Simulation summary

## Al(C2H5)2Cl adsorbed on Al-terminated RuAl(100)
r2SCAN+rVV10//rev-vdW-DF2 results
remark: the same calculation in rev-vdW-DF2 missed its lab check
ΔE_ads (negative for stable adsorption): -2.12 eV
formation energy ΔEf with respect to solid aluminum and gaseous CH4, HCl and H2: -0.10 eV

## TiI4/C54-TiSi2(131) (Si/Ti-terminated, axis convention a < b < c)
RPBE//rev-vdW-DF2 results
remark: the same calculation in rev-vdW-DF2 missed its lab check; some starts fell apart, so it may be short-lived
ΔE_ads (negative for stable adsorption): -1.98 eV
ΔEf (vs. Ti(s), HI(g), H2(g)): -6.35 eV